* Rh on Zr's site in amorphous Zr41Si11N48, mean over sites: r²SCAN (remark: a learned potential made the glass) Bader charge of Rh -0.26 e, Bader volume of Rh 20.2 Å³, magnetic moment of Rh 0.0 μB, distance from Rh to its nearest atom 2.13 Å